Al₆Au₂Ba₂Si₃ (#107) by PBEsol, Reuss's bound at 300 K → Reuss bulk modulus at 300 K by PBEsol 73.3 GPa
InAgCuHo (#129) by PBEsol, Reuss's bound at 300 K → Reuss bulk modulus at 300 K by PBEsol 90 GPa
HoTa4C5 (I4/m) by PBEsol, Reuss's bound at 300 K → Reuss bulk modulus at 300 K by PBEsol 288 GPa
ZnSe by PBEsol, Reuss's bound at 300 K → Reuss bulk modulus at 300 K by PBEsol 63 GPa; vs observed: bulk modulus 64.7 GPa (zincblende, low-temperature limit)
Au₄Mg₂Ba (#139) by PBEsol, Reuss's bound at 300 K → Reuss bulk modulus at 300 K by PBEsol 68.4 GPa
IrY₃ (#62) by PBEsol, Reuss's bound at 300 K → Reuss bulk modulus at 300 K by PBEsol 62.6 GPa
B2 MgTb by PBEsol, Reuss's bound at 300 K → Reuss bulk modulus at 300 K by PBEsol 41 GPa
Ni₂LaP₂ (#139) by PBEsol, Reuss's bound at 300 K → Reuss bulk modulus at 300 K by PBEsol 119 GPa
Li2TmTl5 (P4/mmm) by PBEsol, Reuss's bound at 300 K → Reuss bulk modulus at 300 K by PBEsol 36 GPa
ZrHf (#62) by PBEsol, Reuss's bound at 300 K → Reuss bulk modulus at 300 K by PBEsol 104 GPa
skutterudite RhSb₃ by PBEsol, Reuss's bound at 300 K → Reuss bulk modulus at 300 K by PBEsol 97.3 GPa; vs observed: bulk modulus 95 GPa (skutterudite)
Pd₆Sc₂H (#123) by PBEsol, Reuss's bound at 300 K → Reuss bulk modulus at 300 K by PBEsol 161 GPa